Computed values

[r2SCAN+rVV10] a-HfO2 with a surface OH coverage of 6.7 per nm², reaction O-H* + HfI4 → O-HfI3* + HI at a full inhibitor layer of acetylacetone (enol) (bound by Hacac + OH* → C5H7O2* + H2O; 3.3 per nm²), 1.19 nm² supercell (remark: a surface atom is drawn up, over an unknown barrier; an unconfirmed saddle; one patch of a glass that a learned potential made): reacting H-I distance at the transition state = 1.76 Å, reacting Hf-O distance at the transition state = 1.98 Å, reacting O-H distance at the transition state = 1.49 Å, reacting Hf-I distance at the transition state = 3.99 Å
[r2SCAN+rVV10] a-SiO2 with a surface OH coverage of 4.1 per nm², reaction O-H* + HfI4 → O-HfI3* + HI at a full inhibitor layer of trimethoxy(propyl)silane (bound by Si(nPr)(OMe)3 + H* → SiC5H13O2* + CH4O; 2.8 per nm²), 1.45 nm² supercell (remark: one patch of a glass that a learned potential made; the slab has a lower form): reacting H-I distance at the transition state = 1.63 Å, reacting Hf-O distance at the transition state = 2.04 Å, reacting O-H distance at the transition state = 1.92 Å, reacting Hf-I distance at the transition state = 4.27 Å